{"compound": "Ni3Cu4O7", "space_group": "P1", "method": "r2SCAN", "E_form [eV/atom]": -0.90}
{"compound": "Tm2S3", "space_group": "Pnma", "method": "HSE06", "E_form [eV/atom]": -2.27}
{"compound": "PdZnRb2F6", "space_group": "Fm-3m", "method": "r2SCAN", "E_form [eV/atom]": -2.47}
{"compound": "VMnB8", "space_group": "P21212", "method": "PBE", "E_form [eV/atom]": -0.32}
{"compound": "AlRe5HfLu2", "space_group": "C2/c", "method": "r2SCAN", "E_form [eV/atom]": -0.40}
{"compound": "BeSbO2F", "space_group": "P2_1", "method": "rev-vdW-DF2", "E_form [eV/atom]": -2.17}
{"compound": "Ca(OH)Br", "space_group": "P63mc", "method": "r²SCAN+rVV10", "E_form [eV/atom]": -2.21}
{"compound": "Sn4AuRb4Cs", "space_group": "I-4", "method": "r2SCAN", "E_form [eV/atom]": -0.35}